- TiV₂ (No. 227), W_Ti, substitution level 1/8: SCAN near-Fermi-level density of states (DOS, window half-width ≈ 0.4 eV) 1.954 states/eV per atom